Simulation summary

Calculations on oxygen-vacancy–fluorine complex near the interface of an amorphous ZrO2 film on amorphous Al2O3 (0.9 Å into the amorphous Al2O3 from interface 1) with HSE06 hybrid DFT (remark: one site in one model; includes a wider rearrangement of the stack; a lower structure may be missing; not checked against measurements) yield a F dissociation energy to interstitial F 5.5 Å into a-Al2O3, EF at the VBM of a-ZrO2 of 1.90 eV and a binding energy of F relative to interstitial F at 5.5 Å into the amorphous Al2O3, positive for bound, EF at the a-ZrO2 midgap of 1.90 eV.